When an N atom (bonded to H and 2 C, and to Hf of the surface) of intact adsorbed HNMe2 on hydroxylated monoclinic HfO2(001), with 7.6 bridging OH per nm² (coverage 0.95 per nm²) is calculated with HSE06 ΔSCF on r²SCAN+rVV10 geometries (remark: its lab check passed, but had no case like this), the BE(N 1s) relative to E_vac of the surface prior to adsorption (single-line experimental calibration) is 405.00 eV.
We ran HSE06 ΔSCF on r²SCAN+rVV10 geometries on an N atom (in BClH3N2; bonded to H, B and N) of the adsorbed product of the step N-BCl2* + N2H4 → N-BCl(NHNH2)* + HCl (earlier: BCl3 binds at N-H and loses Cl as HCl) on (0001) surface of β-Si3N4 with NH2 and NH coverages of 6.0 and 6.0 nm⁻² (coverage 0.67 per nm²) (remark: its lab check passed, but had no case like this; the product may have lower forms) and found that its BE(N 1s) relative to E_vac of the surface prior to adsorption (single-line experimental calibration) is 403.46 eV and its XPS chemical shift of N 1s from the substrate component is 3.02 eV.